Computed values

compound & space group & theory & remark & ω_max(Γ) [cm^-1] \\
\hline
Ga2Al2AsSb3 & P3m1 & PET-OMat-S (machine-learned potential) & without LO-TO splitting & 319 \\
AuGePSe & R3m & r²SCAN & without LO-TO splitting & 418 \\